First-principles data

HSE06 hybrid DFT gives InGa3NAs3 [Pm] (+3% biaxial strain in the (010) plane, other dimensions held) a calculated band gap of 0.00 eV.